Within r²SCAN, cubic Li3Sb (Pm-3m) is found to have a lattice parameter a of 4.195 Å.
Within r²SCAN+rVV10, monoclinic ordered Hf0.5Zr0.5Se2 (C2/m) is found to have a calculated lowest direct bandgap of 0.405 eV.
A neutral Mg vacancy defect (v_Mg) (site 2 of 2) in rhombohedral TiMg2GeO6 (R3) (vs. pure elements, 40 atoms/cell) was studied in DFT-LDA (remark: doubtful: it includes the strain energy of another functional's geometry), where its formation energy E_f equals 9.06 eV.
rhombohedral ordered Ga0.4Al0.6P0.8As0.2(11-20) (R3m) (film thickness 3.9 Å) was studied in r²SCAN+rVV10 (remark: doubtful: it includes the strain energy of another functional's geometry), where its surface energy equals 0.86 J/m2.
A substitutional O impurity at the N site (O_N) (site 2 of 2) in β-Sn3N4 (1 in every 16 substituted) was studied in RPBE (remark: doubtful: it includes the strain energy of another functional's geometry), where its ΔE_sub equals -2.40 eV.
Within GGA-PBE, a substitutional As impurity at the S site (As_S) (site 4 of 4) in monoclinic CrKP2S7 (C2) (doped with 14.3% arsenic) is found to have a net spin magnetisation per cell of 2 Bohr magnetons and a maximum local spin moment of 2.437 Bohr magnetons.
monoclinic ordered Na0.25Li0.75NbO3 (C2) was studied in SCAN (remark: doubtful: it includes the strain energy of another functional's geometry), where its formation energy equals -2.68 eV per atom.
cubic AgSe(110) (F-43m) (film thickness 10.5 Å) was studied in revPBE+D3(BJ), where its work function equals 5.80 eV.
Within DFT-LDA, a neutral Sn interstitial in Sn2SiGe3 (P3m1) (24-atom cell) is found to have an electronic density of states near the Fermi level (within about 0.4 eV) of 0.172 states/eV per atom.
zinc blende HgTe(110) (film thickness 6.9 Å) was studied in GGA-PBEsol, where its average distance from each atom to its closest neighbor equals 2.774 Å, its slab thickness between the outermost nuclei equals 4.980 Å and its shortest nearest-neighbor distance equals 2.763 Å.
Within GGA-PBEsol, a neutral Cu interstitial (Cu_i) in rock salt PbTe (Fm-3m) (32-atom supercell) is found to have a calculated largest energy gap near the Fermi level of 0.429 eV and a calculated electronic gap between occupied and empty levels of 0.000 eV. In experiments on undoped PbTe (rock salt, Fm-3m), the band gap is 0.31 eV (300 K).
A substitutional Pt impurity at the Cu site (Pt_Cu) in L12-ordered CuAu3 (1 in every 8 substituted) was studied in LAK, where its electronic density of states near the Fermi level (within about 0.4 eV) equals 0.284 states/eV per atom.